Simulation summary

crystal	case	method	remark	surface stress σs parallel to the 6.69 Å side of the cell (+ tensile, − compressive) [N/m]	surface stress f⊥ (perpendicular to the 6.69 Å cell edge, positive for tension) [N/m]	shear surface stress abs(f12) (axis 1 along the 6.69 Å lattice vector) [N/m]
isolated slab with 5 metal-atom layers built from bulk P21/c HfO2 in the (-111) orientation	clean surface, 1×2 supercell	r²SCAN+rVV10	not checked against measurements	3.95	2.41	0.09